According to r²SCAN+rVV10, the ligand transfer F* + SiCl3(CH3) → Cl* + SiFCl2(CH3), which hands Cl to a top Mg atom (originally bonded to 5 F) on MgF2(110) (1.58 nm² cell) (remark: not checked against measurements) has an energy of the lowest-energy bound state located relative to the separated reactants of -1.34 eV.